formula  symmetry  theory  result
Y6Ag5In  Cmmm  r²SCAN  44 component of the elastic stiffness tensor in Voigt notation 35.3 GPa; 55 component of the elastic stiffness tensor in Voigt notation 38.3 GPa; 66 component of the elastic stiffness tensor in Voigt notation 22.6 GPa
HfZrSe4  C2/m, #12  r²SCAN+rVV10  44 component of the elastic stiffness tensor in Voigt notation 45.8 GPa; 55 component of the elastic stiffness tensor in Voigt notation 7.8 GPa; 66 component of the elastic stiffness tensor in Voigt notation 5.1 GPa; 15 component of the elastic stiffness tensor in Voigt notation 2.4 GPa; 25 component of the elastic stiffness tensor in Voigt notation -1.4 GPa; 35 component of the elastic stiffness tensor in Voigt notation -16.9 GPa
AgMn4S8  F-43m, #216  r²SCAN  11 component of the elastic stiffness tensor in Voigt notation 83.6 GPa; 12 component of the elastic stiffness tensor in Voigt notation 51.3 GPa; 44 component of the elastic stiffness tensor in Voigt notation 31.1 GPa
C6H16Cu2N2O12  P-1  r²SCAN+rVV10  11 component of the elastic stiffness tensor in Voigt notation 35.1 GPa; 12 component of the elastic stiffness tensor in Voigt notation 16.4 GPa; 13 component of the elastic stiffness tensor in Voigt notation 23.6 GPa; 22 component of the elastic stiffness tensor in Voigt notation 41.2 GPa; 23 component of the elastic stiffness tensor in Voigt notation 25.5 GPa; 33 component of the elastic stiffness tensor in Voigt notation 46.9 GPa